Calculated properties

HSE run on BaCaPdO3 (space group C2/c, no. 15) finished: calculated electronic band gap = 1.9 eV
HSE12s run on Ir2CoNiRh2Al8 (space group Imm2, no. 44) finished: calculated electronic band gap = 0.0 eV
HSE run on CoSeBr (space group C2/m, no. 12), 2D sheet, 4 layers finished: calculated electronic band gap = 1.9 eV
HSE run on Pb5S4Te (space group Immm, no. 71), (001) surface, 10.6 Å film finished: calculated electronic band gap = 0.2 eV
HSE12s run on Ti4InSnC2 (space group P-6m2, no. 187), (11-20) surface, 6.2 Å film finished: calculated electronic band gap = 0.0 eV
HSE run on LaAuS2 (space group C2/m, no. 12), (010) surface, 11.5 Å film finished: calculated electronic band gap = 2.4 eV
HSEsol run on Zr2PbC MAX phase finished: calculated electronic band gap = 0.0 eV
HSEsol+SOC run on HfNb6Mo2, slab cut parallel to the (001) plane, about 9 Å thick (on the ordered crystal's own axes), with V for the outermost Nb finished: calculated electronic band gap = 0.0 eV
HISS run on Ir4CuGa3 (space group I4/mmm, no. 139) finished: calculated electronic band gap = 0.0 eV
rev-vdW-DF2 run on BaSrPt (space group P3m1, no. 156), (11-20) surface, 8.8 Å film finished: calculated electronic band gap = 0.0 eV
GGA-PBEsol run on TiSiO4 (space group P-42_1m, no. 113), (100) surface, 4.4 Å film finished: calculated electronic band gap = 3.3 eV
GGA-PBEsol run on V2RhC (space group R3m, no. 160) finished: calculated electronic band gap = 0.0 eV
HSE run on Fe3NiGa12 (space group Amm2, no. 38) finished: calculated electronic band gap = 0.0 eV
HISS run on K2CdCl4 (space group C2/m, no. 12), (100) surface, 5.7 Å film finished: calculated electronic band gap = 5.7 eV
HSE run on CaRh2Ge2 (space group I4/mmm, no. 139), (100) surface, 8.2 Å film finished: calculated electronic band gap = 0.0 eV
r²SCAN+rVV10 run on KSnFI2 (space group P2_1/m, no. 11), 2D sheet, 1 layer finished: calculated electronic band gap = 3.1 eV
PBEsol+DMFT run on ScFe4P2 (space group P4_2/mnm, no. 136), (001) surface, 5.3 Å film finished: calculated electronic band gap = 0.0 eV
HSE run on Ta3WMo (space group C2/m, no. 12), (010) surface, 4.5 Å film finished: calculated electronic band gap = 0.0 eV
r²SCAN run on FeCo2Pt3 (space group Cm, no. 8) finished: calculated electronic band gap = 0.0 eV
HSE06+D3(BJ) run on Nb2SiSSe (space group P3m1, no. 156) finished: calculated electronic band gap = 0.0 eV
HSE06+D3 run on Pt2S3Se (space group Cm, no. 8), 2D sheet, 2 layers finished: calculated electronic band gap = 1.5 eV
HSE run on TaCo6Ge6 (space group P6/mmm, no. 191) finished: calculated electronic band gap = 0.0 eV
r²SCAN+D3(BJ) run on SrLa4Pt4 (space group I4/m, no. 87) finished: calculated electronic band gap = 0.0 eV
HISS run on In4AlN5 (space group Cm, no. 8), (010) surface, 5.1 Å film finished: calculated electronic band gap = 1.9 eV
r²SCAN run on V9Mo2 (space group C2/m), (110) surface, 11.9 Å film finished: calculated electronic band gap = 0.0 eV
HSEsol run on YScAsTe (space group R3m, no. 160) finished: calculated electronic band gap = 0.0 eV
mBJ run on Pb6Se5S (space group P-62m, no. 189) finished: calculated electronic band gap = 0.5 eV
HISS run on Y3InS (space group Cmcm) finished: calculated electronic band gap = 0.0 eV
r²SCAN run on V2AuS4 (space group Imm2, no. 44), (100) surface, 4.7 Å film finished: calculated electronic band gap = 0.0 eV
HSE06+D3(BJ) run on LaSc3I4Br4 (space group Cm, no. 8) finished: calculated electronic band gap = 0.0 eV
r²SCAN run on TaCo2 (space group Fd-3m, no. 227) finished: calculated electronic band gap = 0.0 eV
WC run on WIr, slab cut parallel to the (110) plane, about 8 Å thick ({100} on the underlying cubic axes), with Pt for the outermost Ir finished: calculated electronic band gap = 0.0 eV